First-principles data

HSE06 predicts that the (010) surface of AgAlSSe [Cc] (12.2 Å film) has a computed band gap of 2.75 eV.
r2SCAN+D3(BJ) predicts that a two-dimensional crystal of gallium(II) sulfide [P-6m2, hexagonal] (number of layers: 3) has an electron affinity of 3.92 eV.